* (100)-oriented Bi$_{2}$CaZn surface in I4/mmm: r²SCAN surface energy 0.5 J/m2
* (201)-oriented AgInMg$_{2}$Se$_{4}$ surface in Cm: r2SCAN+rVV10 surface energy 0.6 J/m2
* (131)-oriented FeNb$_{8}$ surface in Fmmm: r2SCAN+rVV10 surface energy 2.8 J/m2
* fingerite (Cu$_{11}$O$_{26}$V$_{6}$), (010) surface: r2SCAN+U (remark: may be polar) surface energy 0.8 J/m2
* K2NaCrF6 in Fm-3m, (100) surface: r2SCAN+U surface energy 0.5 J/m2
* (210)-oriented MnP-type platinum monogermanide surface: r²SCAN surface energy 1.1 J/m2
* Cr2AlB2 in Cmmm, (061) surface: r²SCAN surface energy 2.4 J/m2
* HfNiSi in Pnma, (112) surface, no spin: r²SCAN surface energy 2.3 J/m2